Computed values

When Y6N5F [C2/m, #12] is calculated with DFT-r2SCAN, the G-modulus is 107 GPa and the tensile modulus is 260 GPa.

We ran r2SCAN+rVV10 on Rb3SbSe4(011) surface [Pnma, #62] and found that its surface energy γ is 0.3 J/m².